Task: estimate the r²SCAN result for the (001) face of BaCaCoN₂ (space group #12) (terminated by Ba over N, from the bulk band edges) (remark: The ionisation energy lies outside the usual range, so it may be wrong).
Answer: electron affinity (EA) 1.34 eV

Q: What does r²SCAN+rVV10 give for the (110) face of Ag₂In₂Te₃S (space group #5) (terminated by S over In, from the bulk band edges)?
A: The electron affinity (EA) is 4.93 eV.